First-principles data

According to rev-vdW-DF2 with HSE06 band edges, C on O's site in cubic SrTiO3 in Pm-3m (with the pure elements as reservoirs) (remark: an unsure finite-size correction; not checked against measurements) has a formation energy for E_F in the middle of the band gap of 2.73 eV and a defect charge state q (E_F at midgap) of 6 e.
According to LAK on r2SCAN geometries, an O vacancy holding one H (charge 0; as H on metal; the missing O was bonded to 2 In, 1 Ga and 1 Zn; nearest metals Zn at 1.9 Å, Ga at 2.0 Å, In at 2.5 Å, In at 3.0 Å and In at 3.6 Å) in a-InGaZnO (In:Ga:Zn = 3:2:1) (remark: not checked against measurements; a learned potential made the glass; it may ionize in a larger cell; this form is never the stable one in HSE06) has an overall ESR hyperfine broadening from In, Ga and H nuclei (standard deviation σ) of 131.5 mT, an overall ESR hyperfine broadening from In, Ga and H nuclei (standard deviation σ, single dominant nucleus excluded) of 73.3 mT and an effective fraction of the ~170-atom cell over which the spin is delocalised (participation ratio) of 0.032.
According to rev-vdW-DF2, Nb_5/GaN(101̄0) (clean surface) (putative global minimum, unreacted with the surface) (remark: the same calculation in r2SCAN+rVV10 missed its lab check; a larger cell may hold a lower, longer shape; rests on an intact structure that is metastable against reacting with the surface) has a reaction energy for dissociation into adsorbed fragments of 3 and 2 atoms of 1.51 eV.
According to r2SCAN+rVV10, the reaction Al* + 3 F* + CF3COOH(g) → Al vacancy + AlF2(CF3COO)(g) + HF(g) at a top Al atom (originally bonded to 6 F) on α-AlF3(01-12) at its sixfold site (1.92 nm² cell) (remark: this method missed its lab check on which materials etch) has a total reaction energy per atom removed of 5.52 eV.
According to HSE06 on r2SCAN geometries, an O atom (bonded to 2 In and 1 Zn; 3.78 Å from the defect) at interstitial H (charge -1; as a hydroxyl; nearest metals Zn at 2.5 Å, Zn at 2.5 Å, In at 2.7 Å, Ga at 2.7 Å and Zn at 3.2 Å) in a-InGaZnO (In:Ga:Zn = 2:1:3) (remark: such values missed their lab check; a learned potential made the glass; it may ionize in a larger cell; metals trap two of the electrons, and in HSE06 such forms are almost never as stable as charge +1) has a ¹⁷O quadrupolar coupling constant C_Q of 5.19 MHz.
According to rev-vdW-DF2//r2SCAN+rVV10, the reaction O-H* + NbCl5 → O-NbCl4* + HCl (first ligand exchange) on hydroxylated m-HfO₂(1̄11) surface with 2.3 nm⁻² terminal and 2.3 nm⁻² bridging OH (periodic cell with a 1.31 nm² cross section) (remark: r2SCAN+rVV10 missed its lab check on barriers; other bonds change too; the saddle covers only part of the step) has an intrinsic activation energy (adsorbed state to transition state) of 0.82 eV, an E(TS) − E(separated reactants) of -1.82 eV and a reverse reaction barrier, measured from an intermediate of 0.33 eV.
At the optB88-vdW//rev-vdW-DF2 level, SiHCl₃* dissociating to SiHCl₂* and Cl* on δ-Ni₂Si(100) (b < a < c), Ni-terminated and precovered with 22.9 Ni/nm² (simulation cell of 1.05 nm² in the surface plane) (remark: the same calculation in rev-vdW-DF2 missed its lab check on clean surfaces' barriers; the saddle is mainly another motion than the bond's breaking) shows a transition-state energy relative to the separately adsorbed products of 2.26 eV and a saddle-point energy with respect to the gaseous reactant of -0.83 eV.
According to r2SCAN with HSE06 band edges, Br on the F site in rutile MgF₂ in P4₂/mnm (remark: the carriers may be the host's own; a charge may not be stable) has a most positive thermodynamically stable charge state of 4 e.